DFT results

HISS gives MnCo3Al2 (P-3m1) a density of states N(E) averaged over approximately EF ± 0.4 eV of 0.457 states/eV per atom, a near-EF spin polarization of -51.06 % and a maximum atom-resolved spin moment of 3.774 μ_B.
rev-vdW-DF2 gives an atomically thin sheet of ordered In₀.₅Ga₀.₅S (P6₃mc) (2 layers) (remark: doubtful) an EA of 5.19 eV.
GGA-PBEsol predicts that the (1 0 0) face of AgAuCuSn (P2₁/m) (10.2 Å film) (remark: doubtful) has a density of states N(E) averaged over approximately EF ± 0.2 eV of 0.384 states/eV per atom.
HSE06 predicts that Ta_V in VIr₆Rh (P4/mmm) (1 in 4) has a density of states N(E) averaged over approximately EF ± 0.4 eV of 0.674 states/eV per atom.
HSE06 gives the (110) surface of LiGaSi (F-43m) (4.1 Å film) an EA of 3.24 eV.
N12 predicts that NiIn6Bi2 (P-62m) (remark: doubtful) has a density of states N(E) averaged over approximately EF ± 0.2 eV of 0.423 states/eV per atom.
GGA-PBEsol predicts that B₂CS (I-42d) has a calculated largest eigenvalue gap in the neighborhood of the Fermi level of 1.172 eV and a calculated energy gap between occupied and unoccupied states of 1.172 eV.
r²SCAN gives the (001) surface of MgScGa (Pnma) (8.3 Å film) a calculated band gap Eg of 0.00 eV.
GGA-PBEsol predicts that NiMn6Pd (Pmm2) (remark: doubtful) has a density of states N(E) averaged over approximately EF ± 0.4 eV of 1.375 states/eV per atom, a near-EF spin polarization of -3.04 % and a maximum atom-resolved spin moment of 1.171 μ_B.
HSE06 predicts that ZrPd2Si2 (Cmc21) has a density of states N(E) averaged over approximately EF ± 0.4 eV of 0.308 states/eV per atom.
SevenNet-l3i5 (machine-learned potential) gives a neutral P-on-Sb antisite (site 2 of 3) in In8P5Sb3 (Pm) (32-atom cell, from the pure elements) a formation energy of -0.30 eV.
r²SCAN gives the (0 1 0) face of Ni₃CuSn₃ (Cm) (10.1 Å film) a mean distance to the closest neighbouring atom of 2.473 Å, a geometric slab thickness excluding atomic radii of 8.425 Å and a minimum atomic pair distance r_min of 2.370 Å.
r2SCAN+D3(BJ) predicts that Snᵢ⁰ in ZrTiSnS₆ (P3m1) (36-atom cell, from the pure elements) (remark: doubtful) has a formation energy of 1.05 eV.
r²SCAN gives V_Ta⁰ in TaNi₉Si₂ (P4/mmm) (48-atom cell) a mean radial shift ⟨Δr⟩ of the defect's first neighbours (negative if inward) of -0.039 Å and a largest displacement magnitude among host-lattice atoms of 0.087 Å.
HSE06 gives the (0 0 1) face of NbNi₄P₂ (P4₂/mnm) (7.0 Å film) a WF of 4.75 eV.
GW (G₀W₀@HSE06) predicts that ZrS (I41md) (remark: doubtful) has a calculated largest eigenvalue gap in the neighborhood of the Fermi level of 0.346 eV and a calculated energy gap between occupied and unoccupied states of 0.346 eV. In the lab, ZrS (NaCl type, Fm-3m) shows a band gap of 0 eV (a metal, no gap).
r2SCAN+D4 gives a neutral As vacancy in Ba2Ag2AsSb (P-6m2) (24-atom cell) (remark: doubtful: the moment doesn't fit the electron count, so bands are partly filled on this k-mesh) a calculated energy gap between occupied and unoccupied states of 0.000 eV.
GGA-PBEsol predicts that a vanadium-for-indium substitution (6-fold site) in In₃S₄ (I4₁/amd) (1 in 12) has a density of states N(E) averaged over approximately EF ± 0.4 eV of 0.328 states/eV per atom, a near-EF spin polarization of -10.49 %, a total spin moment per cell of 2.223 μ_B and a maximum atom-resolved spin moment of 1.934 μ_B.
r²SCAN predicts that Co_Si⁰ in Co₇Ge₂Si₂ (P-6m2) (33-atom cell) has a mean radial shift ⟨Δr⟩ of the defect's first neighbours (negative if inward) of 0.022 Å and a largest displacement magnitude among host-lattice atoms of 0.071 Å.
GGA-PBEsol gives a (100)-oriented film of HfCuSi₂ (about 7 Å thick, with Ni for the outermost Cu) a WF of 4.36 eV.
GGA-PBEsol gives the (0 0 1) face of B27 FeB (5.9 Å film) a magnetic moment per atom of 0.87 μ_B/atom.
vdW-DF3-opt2 predicts that Sc_Mo (site 1 of 2) in δ3-MoN (1 in 16) has a density of states N(E) averaged over approximately EF ± 0.4 eV of 0.441 states/eV per atom.
r²SCAN predicts that the (1 0 1) face of Ti₄TaAl₅ (P4/mmm) (8.3 Å film) has a specific surface energy of 2.21 J/m².
GGA-PBEsol predicts that NaGa5S9 (P1) (close pair) has an E(pair) − E(isolated defects) of 0.508 eV.